In experiments on Sb2O3 (phase not stated), the cohesive energy is 4.14 eV per atom (heats of formation). In experiments on Sb2O3 (valentinite, orthorhombic, Pccn), the density is 5.8292 g/cm³ (X-ray). Within r2SCAN+rVV10, monoclinic antimony sesquioxide (Sb2O3) in C2/c, No. 15 (ISPIN = 1) is found to have a crystal density of 6.03 g/cm³ and a cohesive energy (E_coh) of 4.26 eV per atom.
tetragonal AsCuNa in P4/nmm, No. 129 was studied in r2SCAN, where its crystal density equals 4.85 g/cm³, its ΔE vs. competing phases equals 19 meV/atom, its cohesive energy (E_coh) equals 2.96 eV per atom and its DOS at EF equals 0.41 per eV per atom.
cubic CdPdSb in F-43m, No. 216 was studied in r2SCAN+rVV10, where its crystal density equals 8.74 g/cm³, its ΔE vs. competing phases equals -19 meV/atom, its cohesive energy (E_coh) equals 3.22 eV per atom and its DOS at EF equals 0.33 per eV per atom.
Within optB86b-vdW, rhombohedral Ge2SSe in R3m, No. 160 is found to have a crystal density of 4.92 g/cm³ and a ΔE vs. competing phases of 22 meV/atom.
As measured, Li3NbS4 (rock salt) has a density of 2.92 g/cm³ (powder, mechanochemically prepared, may contain amorphous phase, gas pycnometry). cubic Li3NbS4 in P-43m, No. 215 was studied in r2SCAN+D3, where its crystal density equals 1.90 g/cm³.
monoclinic B3Dy2Na3O9 in C2, No. 5 was studied in r2SCAN, where its crystal density equals 5.06 g/cm³ and its ΔE vs. competing phases equals 10 meV/atom.
Within PBEsol, monoclinic AlMgN3Si in Cc, No. 9 is found to have a crystal density of 3.17 g/cm³.
Within r2SCAN+rVV10, ScHfAsTe2 in R3m is found to have a crystal density of 7.04 g/cm³, a ΔE vs. competing phases of 37 meV/atom, a cohesive energy (E_coh) of 5.00 eV per atom and a DOS at EF of 0.25 per eV per atom.
Within r2SCAN+rVV10, orthorhombic LiSn3Sr2 in Pmmn, No. 59 is found to have a crystal density of 5.06 g/cm³, a cohesive energy (E_coh) of 3.33 eV per atom and a DOS at EF of 0.295 per eV per atom.
orthorhombic lithium trifluoroberyllate (LiBeF3) in Fmmm, No. 69 was studied in r2SCAN+rVV10, where its crystal density equals 1.82 g/cm³, its ΔE vs. competing phases equals 90 meV/atom and its cohesive energy (E_coh) equals 4.96 eV per atom.
NaLi2InP2 in I-42d was studied in r2SCAN+rVV10, where its crystal density equals 2.96 g/cm³, its ΔE vs. competing phases equals 41 meV/atom and its cohesive energy (E_coh) equals 2.97 eV per atom.
As measured, Na2Te (Fm-3m) has a density of 2.9 g/cm³ and a cohesive energy of 2.52 eV per atom (heats of formation). Within r2SCAN+rVV10, Na2Te in Fm-3m is found to have a crystal density of 3.04 g/cm³, a ΔE vs. competing phases of -202 meV/atom and a cohesive energy (E_coh) of 2.69 eV per atom.